DFT results

| Formula | System | Functional | Remark | Transition level above valence band of amorphous HfO2 (+2/+1) [eV] | Transition level below conduction band of amorphous HfO2 (+2/+1) [eV] | Transition level above valence band of amorphous Al2O3 (+2/+1) [eV] | Transition level below conduction band of amorphous Al2O3 (+2/+1) [eV] |
|---|---|---|---|---|---|---|---|
| V_O near the a-HfO2/a-Al2O3 interface | site with 1 Al and 2 Hf neighbors in amorphous Al2O3, 0.3 Å away from interface 2 | HSE | one site in one model; one charge is only metastable; the glass itself may hold the carrier; the defect moves or rebonds away from this site; not converged with the cell's size; a lower structure may be missing; this method missed its lab check | 6.23 | -0.68 | 6.00 | -0.56 |